With r2SCAN+rVV10, we obtain for the reaction O-AlMe(OiPr)* → O-AlHMe* + Me2C=O (β-hydride elimination; following O-H* + AlMe2(OiPr) → O-AlMe(OiPr)* + CH4; the grafted Al is bonded to one O and one OH of the surface) on hydroxylated α-Al2O3(0001) surface (15.3 bridging OH nm⁻²) (lateral cell area of 1.37 nm²) (remark: not checked against measurements) a reaction energy to the separated products of 2.55 eV, a ΔEr to the adsorbed product state, prior to desorption of 1.88 eV and a product desorption energy of 0.66 eV. Calculations on rutile TiO2 with 2 Ti replaced by Bi and 1 oxygen vacancy in a supercell of 16 formula units (lowest-energy configuration found, relaxed to zero stress, space group Cm, parent rutile axes with a ≤ b) with PBEsol on r2SCAN+rVV10 geometries (remark: not checked against measurements; the rutile cell can't hold a distortion that may lower it) yield an average Born effective charge of O along the a axis of -3.02 e, an avg. O Born effective charge (BEC, bb component) of -3.02 e and an average c-axis Born charge of oxygen of -3.57 e. Calculations on the reaction H3PO4(g) + e⁻ → PO(OH)2(g) + OH⁻(g) (parent molecule: phosphoric acid) with ωB97M-V//ωB97X-D3(BJ) (remark: not checked against measurements) yield a reaction threshold energy from thermochemistry at 0 K of 3.48 eV. Calculations on splitting of Al(CH2CHCH2)I* into AlI* + CH2CHCH2* on the mixed aluminum/nickel-terminated NiAl(110) surface with harmonic transition-state theory on r2SCAN+rVV10//rev-vdW-DF2 (remark: the same calculation in rev-vdW-DF2 missed its lab check on barriers; the saddle has no imaginary mode on a rigid slab) yield a log10 of the rate constant of the forward reaction in s⁻¹ at 200 °C of 9.1, a log10 of the rate constant of the forward reaction in s⁻¹ at 300 °C of 9.5, a log10 of the rate constant of the forward reaction in s⁻¹ at 400 °C of 9.9 and a log10 of the reverse rate coefficient in s⁻¹ per surface site at 300 °C, for unit coverages of the reacting species of 11.4. With rev-vdW-DF2 on r2SCAN+rVV10 geometries, we obtain for one K atom on free-standing monolayer 1H-MoTe2 with O in place of one Te of the upper face (remark: the same calculation in r2SCAN+rVV10 missed its lab check) an E_sheet + E_free atom − E_sheet+atom at the most stable site of 1.98 eV, a transition-state energy relative to the isolated atom, for passage through the sheet of 3.23 eV, an energy of the lowest-energy site referenced to the adatom on the pristine sheet of -0.78 eV and a transition-state energy for passing through the sheet, relative to an adatom on the pristine sheet of 4.43 eV. Calculations on the gas-phase dissociative ionization e⁻ + WPhCl5 → WCl5⁺ + Ph + 2 e⁻ with ωB97M-V//ωB97X-D3(BJ) (remark: not checked against measurements) yield a reaction threshold energy from thermochemistry at 0 K of 10.08 eV. Calculations on the reaction MoO2Cl2 → MoO2Cl* + Cl* at a full inhibitor layer of butylphosphonic acid (bound by BuPO3H2 → PC4H10O3* + ½ H2; 5.9 per nm²), less one molecule per cell, on clean Mo(110) surface (slab cell with a surface area of 1.54 nm²) with rev-vdW-DF2//r2SCAN+rVV10 (remark: not checked against measurements; the reference layer relaxed to a lower form; the top may be a constrained point on the way into the layer) yield a ΔETS (vs. separated reactants) of 0.88 eV. Calculations on an In atom (neighbours O at 2.09, 2.11, 2.13, 2.17, 2.40 and 2.55 Å; nearest metal Zn at 2.80 Å; 4.37 Å from the defect) at an O vacancy (charge +1; the missing O was bonded to 1 In, 1 Ga and 1 Zn; nearest metals In at 2.2 Å, Ga at 2.5 Å, Zn at 2.6 Å, Zn at 2.7 Å and In at 3.4 Å) in In-Ga-Zn oxide (amorphous, 3:2:1 metal atomic ratio) with LAK on r2SCAN geometries (remark: a learned potential made the glass; it may ionize in a larger cell; this form is never the stable one in HSE06) yield a s-projected atomic spin population (PAW sphere) of 0.009 electrons, a p spin population ρp inside the atom's PAW sphere of 0.000 electrons and a d contribution to the atomic spin moment inside the PAW sphere of 0.000 electrons. With ωB97M-V//ωB97X-D3(BJ), we obtain for the gas-phase dissociative ionization e⁻ + InEtCl → InEt + Cl⁺ + 2 e⁻ (remark: not checked against measurements) a reaction threshold energy from thermochemistry at 0 K of 15.89 eV. With RPBE on r2SCAN+rVV10 geometries, we obtain for one Fe atom on free-standing monolayer 1T-PtSe2 with one Se vacancy in the upper face (remark: the same calculation in r2SCAN+rVV10 missed its lab check) an E_sheet + E_free atom − E_sheet+atom at the most stable site of 3.46 eV and an energy of the lowest-energy site referenced to the adatom on the pristine sheet of -1.83 eV. With ωB97M-V/SMD//B3LYP-D4, we obtain for Si-N bond breaking by H2O (H3PO4-assisted, aqueous, Si3N4 cluster model Si(NH2)3-NHSi(NH2)3) (3 additional explicit H₂O, etchant at 1 mol L⁻¹, associative reaction path) (remark: this method missed its lab check) a relative electronic energy of intermediate 3 (adduct, separated reactants as zero) of -148.3 kJ mol⁻¹, an Eel(TS4, Si–N cleavage) − Eel(separated reactants) of -121.1 kJ mol⁻¹ and a ΔE_elec of the product complex vs. separated reactants of -203.6 kJ mol⁻¹. With ωB97M-V/SMD//B3LYP-D4, we obtain for the second intermediate in the aqueous cleavage of the B-O bond of B(OH)2-OPO(OH)2 (a cluster model of borophosphosilicate glass) by water (helped by H3PO4) (3 further explicit waters, etchant at 1 mol/L, associative path; at this point: adduct) a Wiberg bond order (WBO) of the boron–oxygen bond to the leaving group of 0.71, an intrinsic atomic orbital partial charge on the central boron atom of 0.90 e and an IAO charge q(O) of the leaving atom of -0.86 e. Calculations on the reaction 1/2 N2(g) → N(surface) on initially bare Ge(100), with buckled dimers (p(2×2)), after adsorbing 1.6 N per nm² (1.28 nm² cell) with HSE06//r2SCAN+rVV10 (remark: r2SCAN+rVV10 missed its lab check on metals; a rebuilt layer, which a real surface needn't reach) yield a mean reaction energy between zero coverage and this coverage of 0.43 eV. Calculations on the gas-phase ion-pair formation e⁻ + Ta(NtBu)H2 → TaH2⁻ + NtBu⁺ (rearranged) + e⁻ with PBE0-D3(BJ)//ωB97X-D3(BJ) (remark: not checked against measurements; a ground state's spin is unsure) yield a reaction threshold energy from thermochemistry at 0 K of 11.36 eV. With PBEsol, we obtain for B1 NbC a length of lattice vector a of 4.450 Å. In experiments on NbC (Fm-3m), a = 4.47 Å (face centered cubic). Calculations on the reaction Ru(Me-amd)* + H* → Ru* + HMe-amd* on Ru(10-11) (HMe-amd: N,N'-dimethylacetamidine, Me-amd: N,N'-dimethylacetamidinate) with harmonic transition-state theory on r2SCAN+rVV10//rev-vdW-DF2 (remark: the same calculation in rev-vdW-DF2 missed its lab check on barriers; the saddle is only one stage's, and another may be higher; DFT didn't follow the whole path) yield a common logarithm of the rate constant of the forward reaction in s⁻¹ per site, at 200 °C and unit coverages of -5.4, a common logarithm of the rate constant of the forward reaction in s⁻¹ per site, at 300 °C and unit coverages of -2.1, a common logarithm of the rate constant of the forward reaction in s⁻¹ per site, at 400 °C and unit coverages of 0.2 and a log10 of the reverse rate coefficient in s⁻¹ per surface site at 300 °C, for unit coverages of the reacting species of 1.4.